DFT results

Task: estimate the HSE06 result for a neutral Ga vacancy in Ga2S2Se [I41md] (40-atom cell, from the pure elements).
Answer: energy of formation 3.75 eV

Q: What does PET-OMat-S (machine-learned potential) give for a neutral vacant Si site (Va(Si)) (site 2 of 3) in ordered Sn0.375Ge0.25Si0.375 [P3m1] (32-atom supercell, referenced to the pure elements)?
A: The energy of formation is 1.23 eV.

Task: estimate the mBEEF result for a neutral O interstitial (O(i)) in YInAl2N4 [I-4] (40-atom supercell, referenced to the pure elements) (remark: doubtful: it includes the strain energy of another functional's geometry).
Answer: energy of formation -0.32 eV

Q: What does BEEF-vdW give for a neutral vacant O site (Va(O)) (next to 2 Pd) in Ra2PdO3 [Immm] (30-atom supercell, referenced to the pure elements) (remark: doubtful: it includes the strain energy of another functional's geometry)?
A: The energy of formation is 2.66 eV.

Q: What does LDA give for a neutral vacant In site (Va(In)) in Pt6AgIn [P4/mmm] (32-atom supercell, referenced to the pure elements) (remark: doubtful: it includes the strain energy of another functional's geometry)?
A: The energy of formation is 3.39 eV.

Task: estimate the PET-OMat-S (machine-learned potential) result for a neutral Cd vacancy in spinel CdIn2Se4 [Fd-3m] (28-atom cell, from the pure elements).
Answer: energy of formation 2.66 eV

Q: What does vdW-DF2 give for neutral antisite Cr on the In sublattice (Cr(In)) in a sheet of InCrS3 (20-atom supercell, referenced to the pure elements) (remark: doubtful: it includes the strain energy of another functional's geometry)?
A: The energy of formation is -0.27 eV.

Task: estimate the PBEsol result for a neutral Ni vacancy (site 1 of 4) in Fe2RhNi9 [P4/mmm] (48-atom cell, from the pure elements).
Answer: energy of formation 1.51 eV

Q: What does PBEsol give for a neutral vacant Al site (Va(Al)) (site 1 of 2) in In4GaAl2As7 [P1] (28-atom supercell, referenced to the pure elements)?
A: The energy of formation is 3.48 eV.

Task: estimate the r2SCAN result for a neutral vacant Nb site (Va(Nb)) (site 2 of 5) in Nb10Mo [C2/m] (Nb-rich limit, 33-atom supercell).
Answer: energy of formation 3.13 eV

Task: estimate the PBEsol result for a neutral vacant As site (Va(As)) (site 1 of 6) in ordered In0.25Al0.75P0.25As0.75 [Pm] (32-atom supercell, referenced to the pure elements).
Answer: energy of formation 2.88 eV

Task: estimate the SCAN+rVV10 result for a neutral vacant Ca site (Va(Ca)) in CaMg2S3 [Immm] (30-atom supercell, referenced to the pure elements) (remark: doubtful: it includes the strain energy of another functional's geometry).
Answer: energy of formation 7.67 eV

Task: estimate the PET-OMat-S (machine-learned potential) result for neutral antisite Al on the Cu sublattice (Al(Cu)) in PtNi2CuAl4 [Pmmm] (32-atom supercell, referenced to the pure elements).
Answer: energy of formation 0.74 eV

Q: What does HSE06 give for neutral antisite Pt on the Si sublattice (Pt(Si)) (site 1 of 3) in La2Pt3AuSi4 [P-4m2] (30-atom supercell, referenced to the pure elements) (remark: doubtful: it includes the strain energy of another functional's geometry)?
A: The energy of formation is 1.34 eV.

Q: What does r2SCAN give for a neutral H interstitial in CoPtNi6 [P-6m2] (24-atom cell, from the pure elements)?
A: The energy of formation is 0.11 eV.

Task: estimate the LDA result for a neutral H interstitial (H(i)) in Pt2B [Fddd] (B-rich limit, 24-atom supercell) (remark: doubtful: it includes the strain energy of another functional's geometry).
Answer: energy of formation 0.11 eV

Task: estimate the PBEsol result for a neutral vacant Sr site (Va(Sr)) in Sr2AgCu3Sb4 [P-4m2] (40-atom supercell, referenced to the pure elements).
Answer: energy of formation 3.41 eV

Task: estimate the PBEsol result for a neutral vacant Zr site (Va(Zr)) in Zr2AuC [P63/mmc] (32-atom supercell, referenced to the pure elements).
Answer: energy of formation 4.56 eV

Task: estimate the PBEsol result for a neutral vacant F site (Va(F)) (5-fold site) in Rb2CuF5 [P4/mmm] (32-atom supercell, referenced to the pure elements).
Answer: energy of formation 1.84 eV

Task: estimate the LDA result for a neutral vacant Ni site (Va(Ni)) in Fe6NiGaN2 [Fm-3m] (40-atom supercell, referenced to the pure elements).
Answer: energy of formation 1.23 eV

Task: estimate the r2SCAN result for a neutral Sn vacancy in Ca3Sn [P63/m] (24-atom cell, Ca-rich).
Answer: energy of formation 1.42 eV

Q: What does PET-OMat-S (machine-learned potential) give for a neutral vacant Sb site (Va(Sb)) (site 1 of 3) in Ca2MgPd3Sb4 [P-4m2] (30-atom supercell, referenced to the pure elements)?
A: The energy of formation is 0.74 eV.

Q: What does PET-OMAD-S (machine-learned potential) give for a neutral Ti vacancy in TiTaMo4 [Cmmm] (36-atom cell, from the pure elements)?
A: The energy of formation is 4.14 eV.

Q: What does LDA give for a neutral Sr vacancy in SrHfO3 [R-3] (30-atom cell, from the pure elements) (remark: doubtful: it includes the strain energy of another functional's geometry)?
A: The energy of formation is 9.66 eV.

Task: estimate the r2SCAN+rVV10 result for a neutral Sr vacancy in SrCuMnSe3 [P21/m] (24-atom cell, from the pure elements) (remark: doubtful: it includes the strain energy of another functional's geometry).
Answer: energy of formation 5.00 eV

Q: What does PET-OMAD-S (machine-learned potential) give for a neutral Sn self-interstitial (Sn(i)) in SnSi2Ge3 [Cc] (36-atom supercell, referenced to the pure elements)?
A: The energy of formation is 3.25 eV.

Task: estimate the HSE06 result for neutral antisite Se on the S sublattice (Se(S)) in BaLaCuS2Se [Cmcm] (36-atom supercell, referenced to the pure elements) (remark: doubtful: it includes the strain energy of another functional's geometry).
Answer: energy of formation 0.17 eV

Q: What does SevenNet-0 (machine-learned potential) give for neutral antisite Sn on the Cu sublattice (Sn(Cu)) in PdCuSn [I4/mmm] (30-atom supercell, referenced to the pure elements)?
A: The energy of formation is 0.22 eV.

Task: estimate the r2SCAN result for a neutral vacant Mo site (Va(Mo)) (14-fold site) in Ti2TaMo6 [C2/m] (27-atom supercell, referenced to the pure elements).
Answer: energy of formation 3.68 eV

Task: estimate the LDA result for a neutral O interstitial (O(i)) in ordered Hf0.5Zr0.5S0.5Se1.5 [P3m1] (48-atom supercell, referenced to the pure elements) (remark: doubtful: it includes the strain energy of another functional's geometry).
Answer: energy of formation -2.30 eV

Q: What does LDA give for a neutral vacant Mg site (Va(Mg)) in RbMgAuTe2 [C2/m] (30-atom supercell, referenced to the pure elements) (remark: doubtful: it includes the strain energy of another functional's geometry)?
A: The energy of formation is 2.67 eV.

Q: What does PET-OMat-S (machine-learned potential) give for a neutral Ca vacancy in CaMg2Rh [Cmcm] (32-atom cell, from the pure elements)?
A: The energy of formation is 2.18 eV.